Simulation summary

- Pm3TlN in Pm-3m: r²SCAN+rVV10 ρ_calc 8.93 g/cm^3, electronic density of states at the Fermi level N(EF) 0.345 per eV per atom
- YZrAsS₅ in P2₁: r²SCAN+rVV10 ρ_calc 4.25 g/cm^3, E_compound − E_competing phases 58 meV/atom
- Ta₆NbBi in Pm3̄: r2SCAN ρ_calc 15.28 g/cm^3, cohesive energy 6.98 eV/atom, electronic density of states at the Fermi level N(EF) 0.496 per eV per atom
- WIr2Be9 in Pmmn: r2SCAN ρ_calc 9.46 g/cm^3, E_compound − E_competing phases 131 meV/atom, cohesive energy 5.03 eV/atom, electronic density of states at the Fermi level N(EF) 0.11 per eV per atom
- Mg₂Ga₂O₅ in Pmma: r2SCAN ρ_calc 4.97 g/cm^3, E_compound − E_competing phases 33 meV/atom, cohesive energy 5.08 eV/atom
- Ba₃MoS₆ in P1: r2SCAN ρ_calc 4.08 g/cm^3, E_compound − E_competing phases 60 meV/atom, cohesive energy 4.65 eV/atom
- CoFeSe3 in Pca21: r²SCAN+rVV10 ρ_calc 5.88 g/cm^3, E_compound − E_competing phases 91 meV/atom, cohesive energy 3.89 eV/atom
- LuTcN₃ in Pnma: r2SCAN ρ_calc 9.46 g/cm^3, E_compound − E_competing phases 198 meV/atom, cohesive energy 5.69 eV/atom, electronic density of states at the Fermi level N(EF) 0.34 per eV per atom
- Os₃O₅(OH) in Pmn2₁: r2SCAN ρ_calc 11.20 g/cm^3, E_compound − E_competing phases 133 meV/atom, cohesive energy 5.26 eV/atom, electronic density of states at the Fermi level N(EF) 0.29 per eV per atom
- Ag₂OF in Pbam: r2SCAN ρ_calc 7.42 g/cm^3, E_compound − E_competing phases 30 meV/atom, cohesive energy 2.99 eV/atom
- W₄CrFePtCu in Pbcm: r2SCAN ρ_calc 15.59 g/cm^3, E_compound − E_competing phases 135 meV/atom, cohesive energy 6.19 eV/atom, electronic density of states at the Fermi level N(EF) 0.56 per eV per atom
- Sc₂ZrTaN₅ in Pbam: r2SCAN ρ_calc 6.89 g/cm^3, E_compound − E_competing phases 48 meV/atom, cohesive energy 6.84 eV/atom